Calculated properties

In the lab, Mn4Nb2O9 (P-3c1) shows an ordered moment of 5 μB (trigonal, for Mn, 4.2 K).
Q: What does HSEsol give for Mn4Nb2O9 in P-3c1?
A: The spin magnetic moment of Mn is 4.17 μB.

Q: What does r²SCAN give for La4Cu6MnS10 in P-1?
A: The spin magnetic moment of Mn is 4.34 μB.